With rev-vdW-DF2, we obtain for InB4Sb5 in R3m a calculated band gap of 0.00 eV.
With GGA-PBE, we obtain for Sr2HfSnO6 in P4/mmm a calculated band gap of 3.28 eV.
Calculations on Ti2VCu3 in P3m1 (pressurized to 4 GPa) with AM05 yield a calculated band gap of 0.00 eV.
Calculations on alpha-anhydrous beryllium sulfate (pressurized to 6 GPa) with mBJ yield a calculated band gap of 10.20 eV.
With PBE0@PBE, we obtain for corundum-type diindium trioxide in R-3c ([0001] axis strained uniaxially by -1.5%) a calculated band gap of 3.43 eV. Experiment gives unstrained In2O3 (corundum type, R-3c) a band gap of 3.0 eV (approximate).
Calculations on VSnPtSe6 in P3m1 (+1.5% uniaxial deformation along [11-20], cell otherwise fixed) with LDA yield a calculated band gap of 0.00 eV.
With GGA-PBE, we obtain for aluminium nitride in Fm-3m (pressurized to 3 GPa) a calculated band gap of 4.48 eV. Measurements on AlN (hexagonal) at ambient pressure find a band gap of 6.2 eV (300 K, direct).
With HSE06@PBE, we obtain for CdZn7S6Te2 in P3m1 ((11-20)-plane biaxial strain: +0.5%) a calculated band gap of 0.91 eV.
Calculations on Pd3Cu3Sn2 in R3m (lattice fixed to that of Co3Cu3Sn2) with GGA-PBEsol yield a calculated band gap of 0.00 eV.
Calculations on SnSi2C3 in P3m1 with r2SCAN+SOC yield a calculated band gap of 0.00 eV.
Calculations on Y2ScInN4 in I-4m2 with HSE06 yield a calculated band gap of 1.80 eV.
Calculations on ordered Sn0.5Si0.5O2 in Cmmm with PBE0 yield a calculated band gap of 4.36 eV.
With GGA-PBE, we obtain for NiAgIn2 in P2/m a calculated band gap of 0.00 eV.
Calculations on Al8AsP3Sb4 in R3m (pressurized to 1.5 GPa) with PBE0@PBE yield a calculated band gap of 1.67 eV.
With SCAN, we obtain for MgSn2O5 in Cmcm (on the lattice of MgBi2O5) a calculated band gap of 1.43 eV.
With LDA, we obtain for ordered In0.25Ga0.75Te in P3m1 a calculated band gap of 0.27 eV.